{"compound": "180°-rotated stack of CdI2-type monolayer ZnCl2 on monolayer PtS2 with AbC BaC registry", "system": "sites lettered from the bottom, anions in capitals, strained to a common lattice", "method": "LDA", "remark": "not checked against measurements", "valence band maximum relative to the vacuum above [eV]": -6.332, "conduction band minimum relative to the vacuum above [eV]": -4.583}
{"compound": "a bilayer of HfSSe (Se-Hf-S from the bottom) on SnS2 in AbC AbC stacking", "system": "sites lettered from the bottom, anions in capitals, strained to a common lattice", "method": "LDA", "remark": "not checked against measurements", "valence band maximum relative to the vacuum above [eV]": -5.819, "conduction band minimum relative to the vacuum above [eV]": -5.430}
{"compound": "bilayer with HfSe2 below and ZrSSe above, AbC AcB stacking, ZrSSe layered Se-Zr-S from the bottom", "system": "sites lettered from the bottom, anions in capitals, strained to a common lattice", "method": "optB86b-vdW", "remark": "not checked against measurements", "valence band maximum relative to the vacuum above [eV]": -5.514, "conduction band minimum relative to the vacuum above [eV]": -5.289}
{"compound": "GaSe-prototype AlSe (one layer) over a polar α-In2Se3-prototype Ga2Se3 monolayer", "system": "1×1 on 1×1 cells, the polar layer strained to fit, the polar layer's dipole towards GaSe-type AlSe, which lies on its fourfold side", "method": "r2SCAN+rVV10", "remark": "not checked against measurements", "valence band maximum relative to the vacuum above (at 0.28 of the way from Γ to M) [eV]": -4.963, "share of the valence band maximum on layer 1 from the bottom [%]": 100, "share of the valence band maximum on layer 2 from the bottom [%]": 0.00, "conduction band minimum relative to the vacuum above (at M) [eV]": -3.852, "share of the conduction band minimum on layer 1 from the bottom [%]": 24, "share of the conduction band minimum on layer 2 from the bottom [%]": 76}